Calculations on a Ga atom (bonded to 5 O at 1.84 to 2.27 Å) in amorphous InGaZnO4 of low density (5.53 g/cm³) (defect-free, quenched sample 1) with LAK on r2SCAN geometries (remark: such values missed their lab check; a learned potential made the glass) yield a gallium-71 quadrupolar coupling C_Q of -20.8 MHz. With LAK on r2SCAN geometries, we obtain for a Ga atom (bonded to 4 O; 2.59 Å from the defect) at an O vacancy (charge 0; the missing O was bonded to 1 In, 1 Ga and 1 Zn; nearest metals Zn at 1.7 Å, In at 2.0 Å, Ga at 2.6 Å, Zn at 3.2 Å and Ga at 3.6 Å) in amorphous In-Ga-Zn-O (In:Ga:Zn = 1:3:2) (remark: such values missed their lab check; a learned potential made the glass) a gallium-71 quadrupolar coupling C_Q of 19.8 MHz. With HSE06 on r2SCAN geometries, we obtain for a Ga atom (bonded to 4 O; 2.87 Å from the defect) at interstitial H (charge +1; as a hydroxyl; nearest metals Ga at 2.4 Å, In at 2.6 Å, Ga at 2.9 Å, In at 3.0 Å and In at 3.2 Å) in amorphous In-Ga oxide (In:Ga = 1:1) (remark: such values missed their lab check; a learned potential made the glass) a gallium-71 quadrupolar coupling C_Q of 12.3 MHz. Calculations on a Ga atom (bonded to 4 O; 3.24 Å from the defect) at interstitial H (charge +1; as a hydroxyl; nearest metals Zn at 2.5 Å, In at 2.6 Å, In at 2.9 Å, In at 3.1 Å and Ga at 3.2 Å) in amorphous In-Ga-Zn-O (In:Ga:Zn = 4:2:3) with r2SCAN (remark: such values missed their lab check; a learned potential made the glass) yield a gallium-71 quadrupolar coupling C_Q of 16.1 MHz and an asymmetry parameter of the nuclear quadrupole interaction of 0.62. Calculations on a Ga atom (bonded to 5 O at 1.87 to 2.09 Å) in amorphous In-Ga-Zn-O (In:Ga:Zn = 2:2:1) (pristine structure from quench run 7) with r2SCAN (remark: such values missed their lab check; a learned potential made the glass) yield a gallium-71 quadrupolar coupling C_Q of -21.3 MHz and an asymmetry parameter of the nuclear quadrupole interaction of 0.44. Calculations on a Ga atom (bonded to 4 O; 2.33 Å from the defect) at an O vacancy (charge +2; the missing O was bonded to 3 Ga; nearest metals Ga at 1.9 Å, Ga at 2.1 Å, Ga at 2.3 Å, Ga at 3.0 Å and Ga at 3.1 Å) in amorphous Ga2O3 with LAK on r2SCAN geometries (remark: such values missed their lab check; a learned potential made the glass; includes a lasting rearrangement of the glass) yield a gallium-71 quadrupolar coupling C_Q of 29.6 MHz. With LAK on r2SCAN geometries, we obtain for a Ga atom (bonded to 4 O; 3.69 Å from the defect) at an O vacancy holding two H (charge 0; as two H on metals; the missing O was bonded to 3 Ga; nearest metals Ga at 1.6 Å, Ga at 2.0 Å, Ga at 2.1 Å, Ga at 3.5 Å and Ga at 3.5 Å) in amorphous Ga-Zn-O with Ga:Zn = 5:1 (remark: such values missed their lab check; a learned potential made the glass) a gallium-71 quadrupolar coupling C_Q of 27.5 MHz. With LAK on r2SCAN geometries, we obtain for a Ga atom (bonded to 5 O; 3.90 Å from the defect) at an O vacancy (charge +2; the missing O was bonded to 1 In and 2 Ga; nearest metals In at 2.2 Å, Ga at 2.2 Å, Ga at 2.3 Å, In at 3.4 Å and Zn at 3.4 Å) in amorphous In-Ga-Zn oxide (In:Ga:Zn = 2:3:1) (remark: such values missed their lab check; a learned potential made the glass) a gallium-71 quadrupolar coupling C_Q of 19.7 MHz. Calculations on a Ga atom (with a share of the trapped electrons; neighbours O at 1.86, 1.88 and 1.94 Å; nearest metal In at 2.66 Å; 1.47 Å from the defect) at an O vacancy (charge 0; the missing O was bonded to 3 In and 1 Ga; nearest metals Ga at 1.5 Å, In at 1.8 Å, In at 2.4 Å, In at 3.3 Å and Ga at 3.3 Å) in amorphous In-Ga oxide (In:Ga = 3:1) with HSE06 on r2SCAN geometries (remark: such values missed their lab check; a learned potential made the glass) yield a gallium-71 quadrupolar coupling C_Q of -17.8 MHz and an asymmetry parameter of the nuclear quadrupole interaction of 0.83. With HSE06 on r2SCAN geometries, we obtain for a Ga atom (bonded to 4 O; 3.57 Å from the defect) at an O vacancy holding one H (charge -1; as H on metal; the missing O was bonded to 2 Ga and 1 Zn; nearest metals Ga at 1.8 Å, Zn at 2.0 Å, Ga at 2.4 Å, Zn at 2.5 Å and Zn at 3.1 Å) in amorphous In-Ga-Zn-O (In:Ga:Zn = 1:3:6) (remark: such values missed their lab check; a learned potential made the glass; it may ionize in a larger cell; metals trap two of the electrons, and in HSE06 such forms are almost never as stable as charge +1) a gallium-71 quadrupolar coupling C_Q of 11.2 MHz. Calculations on a Ga atom (bonded to 5 O; to 4 O without the defect; 2.50 Å from the defect) at interstitial H (charge -1; as a hydroxyl; nearest metals Ga at 2.4 Å, Ga at 2.4 Å, Ga at 2.5 Å, Ga at 2.5 Å and Ga at 2.6 Å) in amorphous Ga-Zn-O with Ga:Zn = 2:1 with LAK on r2SCAN geometries (remark: such values missed their lab check; a learned potential made the glass; metals trap two of the electrons, and in HSE06 such forms are almost never as stable as charge +1) yield a gallium-71 quadrupolar coupling C_Q of 19.8 MHz. Calculations on a Ga atom (bonded to 4 O at 1.82 to 1.89 Å) in amorphous In-Ga-Zn oxide (In:Ga:Zn = 2:1:1) (defect-free, quenched sample 4) with r2SCAN (remark: such values missed their lab check; a learned potential made the glass) yield a gallium-71 quadrupolar coupling C_Q of 8.5 MHz and an asymmetry parameter of the nuclear quadrupole interaction of 0.37.